DFT results

r2SCAN ΔSCF on r2SCAN+rVV10 geometries predicts that a C atom (bonded to H and 2 C; one of 3 alike) of intact adsorbed In(acac)3 on hydroxylated α-Al2O3(0001) surface with 15.3 bridging OH groups per nm² (surface coverage 0.73 nm⁻²) (remark: its lab check passed, but had no case like this) has a core-level C 1s binding energy (from the vacuum level of the adsorbate-free surface, calibrated to one measured line) of 288.65 eV. r2SCAN ΔSCF on r2SCAN+rVV10 geometries gives a C atom (bonded to H and 2 C, and to Ir of the surface; C-C 1.44 to 1.48 Å, C-surface Ir 2.21 Å) of intact adsorbed (1,3-cyclohexadiene)(methylcyclopentadienyl)iridium on bare Ir(111) (coverage 0.98 per nm²) (remark: its lab check passed, but had no case like this; partly dissociated, with a bond stretched by over 18%) a core-level C 1s binding energy (from the Fermi level, calibrated to one measured line) of 284.11 eV.